Calculated properties

SnSiS₂Te₂ in P2₁, no. 4 / HSE06+D3(BJ) / mixing energy relative to SiSTe and SnSTe in the P21/c structure 2.628 meV per atom